Computed values

formula & case & functional & remark & barrier height from the adsorbed reactant to the transition state [eV] \\
\hline
fragmentation of Rh(211)-bound SiH2OC(CF3)(CHC(CF3)(O)) into SiH2 and hexafluoroacetylacetonate (hfac) adsorbates & hfac: hexafluoroacetylacetonate & optB88-vdW//rev-vdW-DF2 & the same calculation in rev-vdW-DF2 missed its lab check; further bonds break past the saddle & 0.13 \\
reaction C2* → 2 C* on Ru/Si-terminated CsCl-type RuSi(110) & - & rev-vdW-DF2 & this method missed its lab check; the surface itself rearranges; only an estimate, as no saddle converged & 1.25 \\